Simulation summary

crystal & symmetry & functional & theoretical bandgap energy [eV] \\
\hline
Nb2CSb MAX phase & P63/mmc & AM05 & 0.00 \\
Ti2Co3Al3 & P4mm & revTPSS & 0.00 \\